Computed values

Crystal & Symmetry & Functional & V/N [Å³ per atom] \\
\hline
tetragonal FrNaH2 & P4/nmm & r2SCAN & 23.4 \\